| Compound | Space group | System | Method | Remark | Result |
|---|---|---|---|---|---|
| polar orthorhombic (Pca21) ZrO2 | - | clamped to the polar phase's (001) plane at +3% biaxial strain, in its own lowest orientation | r2SCAN+rVV10 | - | average effective coordination number of Zr 6.5; mean bond length at Zr sites 2.155 Å; average effective coordination number of O 3.3; mean bond length at O sites 2.156 Å |
| *MoOI4 → *MoOI3 + *I on t-MoSi2(112) (tetragonal phase, Si-terminated) | - | - | r2SCAN+rVV10//rev-vdW-DF2 | the same calculation in rev-vdW-DF2 missed its lab check | saddle-point energy with respect to the gaseous reactant -4.54 eV |
| rutile titanium(IV) oxide | No. 136 | copper-for-titanium substitution, charge -1, spin 1, about D2h symmetry, nucleus: Cu with 6 O at 1.99 Å, part of the defect and with the most spin | r2SCAN on HSE06 geometries | not checked against measurements | e²Qq/h for ⁶³Cu -14.3 MHz |
| Al0.75Sc0.25N in the zinc blende structure with magnesium occupying 2.08% of the cation sites and oxygen 2.08% of the anion sites | - | stress-free, one quasi-random Al35Sc12MgN47O cell | r²SCAN | not checked against measurements | total energy difference with respect to the wurtzite phase 102.0 meV per formula unit |